Compound  Symmetry  Case  Method  Remark  Substitutional energy [eV]
YSc4InN6  #156  Zr replacing Sc (Zr_Sc) (site 3 of 4), sublattice concentration 1/12  HSE06 hybrid DFT  -  0.0
ThPbI6  #163  Cl replacing I (Cl_I), sublattice concentration 1/24  r²SCAN+rVV10+SOC  doubtful: it includes the strain energy of another functional's geometry  -0.8
Heusler Co2MnGa  Fm-3m  Cd substituting for Mn, 1 in 8  GGA-PBEsol  -  1.8
CaCoNiGe2  #119  Ir replacing Co (Ir_Co), sublattice concentration 1/5  HSE06 hybrid DFT  doubtful  -1.1
scheelite-type BaMoO4  I41/a  Ge substituting for O, 1 in 16  HSE06 hybrid DFT  -  6.9
Sc5GeS5  #12  Cl replacing S (Cl_S) (site 2 of 3), sublattice concentration 1/20  DFT-LDA  doubtful: it includes the strain energy of another functional's geometry  0.4
Y2Pt3NiGe4  #21  Al replacing Ge (Al_Ge) (site 2 of 3), sublattice concentration 1/12  BLYP  doubtful: it includes the strain energy of another functional's geometry  -1.5
triclinic CuWO4  -  Bi replacing W (Bi_W), sublattice concentration 1/4  r2SCAN meta-GGA  not the ground state; doubtful: two programs disagree under PBEsol  7.3
NbAu2  #139  Hf replacing Nb (Hf_Nb), sublattice concentration 1/9  GGA-PBEsol  -  -1.0
SnSi9  I-4  Al substituting for Sn, 1 in 4  r2SCAN meta-GGA  doubtful  0.4
ordered W0.5Mo4.5Ge3  #5  Nb replacing Mo (Nb_Mo) (6-fold site), sublattice concentration 1/18  HSE06 hybrid DFT  -  -0.5
Hf2ZrTi2S10  P3m1  Cl substituting for S (site 8 of 10), 1 in 30  DFT-LDA  doubtful: it includes the strain energy of another functional's geometry  -0.6
MoSi7C8  #119  Ge replacing Si (Ge_Si) (site 1 of 2), sublattice concentration 1/14  DFT-LDA  doubtful: it includes the strain energy of another functional's geometry  1.2
In5Al3Sb8  Amm2  Ge substituting for Sb (site 4 of 6), 1 in 16  HSE06 hybrid DFT  doubtful: it includes the strain energy of another functional's geometry  1.2
AgCu2PS4  #31  Ti replacing P (Ti_P), sublattice concentration 1/4  r2SCAN meta-GGA  -  -2.7
W4C3  I4/mmm  N substituting for C (site 2 of 2), 1 in 15  r2SCAN meta-GGA  -  -0.3